Calculated properties

Calculations on In$_4$GaTe$_3$Se$_2$ (No. 160) with PET-MAD-S 1.6 (machine-learned potential) yield an arithmetic mean of the Voigt and Reuss shear moduli of 17.84 GPa, a VRH Young's modulus of 46.41 GPa, an elastic stiffness constant C$_{11}$ of 65.82 GPa, an elastic stiffness constant C$_{12}$ of 28.34 GPa, an elastic stiffness constant C$_{13}$ of 27.83 GPa and an elastic stiffness constant C$_{33}$ of 52.50 GPa.
With PET-OMat-S (machine-learned potential), we obtain for cobalt phosphosulfide (No. 31) an arithmetic mean of the Voigt and Reuss shear moduli of 103.6 GPa, a VRH Young's modulus of 251.0 GPa, a Poisson's ratio (Voigt–Reuss–Hill average) of 0.211, a polycrystalline longitudinal sound velocity of 7.551 km s⁻¹, a polycrystalline shear wave velocity of 4.568 km s⁻¹ and a Debye temperature Θ$_D$ from the average sound velocity of 629.8 K.
Calculations on MgAg5Ga6 (C2/m) with PET-OMAD-S (machine-learned potential) yield an arithmetic mean of the Voigt and Reuss shear moduli of 18.19 GPa, a VRH Young's modulus of 50.58 GPa, a Poisson's ratio (Voigt–Reuss–Hill average) of 0.391, a polycrystalline longitudinal sound velocity of 3.531 km s⁻¹, a polycrystalline shear wave velocity of 1.496 km s⁻¹ and a Debye temperature Θ$_D$ from the average sound velocity of 196.9 K.
Calculations on Sc$_{10}$SnSiSe$_8$ (No. 83) with PET-OMAD-S (machine-learned potential) yield an arithmetic mean of the Voigt and Reuss shear moduli of 43.87 GPa, a VRH Young's modulus of 111.6 GPa, a highest Γ-point phonon frequency of the simulation cell of 359.4 1/cm, an energy relative to the composition-weighted average of Sc$_5$SnSe$_4$ and Sc$_5$SiSe$_4$ in their I4/m forms of 2.387 meV per atom, a Poisson's ratio (Voigt–Reuss–Hill average) of 0.272 and a polycrystalline longitudinal sound velocity of 5.271 km s⁻¹.
Calculations on NaSr$_4$Ta$_3$O$_{12}$ (No. 229) with GGA-PBEsol yield an arithmetic mean of the Voigt and Reuss shear moduli of 79.79 GPa, a VRH Young's modulus of 201.7 GPa, an elastic stiffness constant C$_{11}$ of 299.1 GPa, an elastic stiffness constant C$_{12}$ of 63.97 GPa, an elastic stiffness constant C$_{44}$ of 61.28 GPa and a highest Γ-point phonon frequency of the simulation cell of 866.8 1/cm.
Calculations on BiAsS$_3$ (No. 62) with PET-OMat-S (machine-learned potential) yield an arithmetic mean of the Voigt and Reuss shear moduli of 8.17 GPa, a VRH Young's modulus of 21.28 GPa, a Poisson's ratio (Voigt–Reuss–Hill average) of 0.303, a polycrystalline longitudinal sound velocity of 2.407 km s⁻¹, a polycrystalline shear wave velocity of 1.280 km s⁻¹ and a Debye temperature Θ$_D$ from the average sound velocity of 145.0 K.
With EAM (force field), we obtain for Fe$_3$Co$_3$Ni (No. 107) an arithmetic mean of the Voigt and Reuss shear moduli of 47.30 GPa, a VRH Young's modulus of 128.1 GPa, an elastic stiffness constant C$_{11}$ of 246.5 GPa, an elastic stiffness constant C$_{12}$ of 56.52 GPa, an elastic stiffness constant C$_{13}$ of 137.7 GPa and an elastic stiffness constant C$_{33}$ of 157.0 GPa.
Calculations on Mg$_6$GeO$_8$ (No. 225) with MACE-MPA-0 (machine-learned potential) yield an arithmetic mean of the Voigt and Reuss shear moduli of 94.79 GPa, a VRH Young's modulus of 229.3 GPa, an elastic stiffness constant C$_{11}$ of 228.1 GPa, an elastic stiffness constant C$_{12}$ of 83.55 GPa, an elastic stiffness constant C$_{44}$ of 113.6 GPa and a Poisson's ratio (Voigt–Reuss–Hill average) of 0.210.